First-principles data

Crystal	Space group	System	Method	Remark	Ga-O bond length (most elongated bond of this type) under a shear strain of 15.8% [Å]
Ga2O3	C2/m	β-gallia-type structure, axes b < c < a, β = 104°, in shear on (100) along [010], other stresses relaxed	r2SCAN	past the first instability in r2SCAN	2.229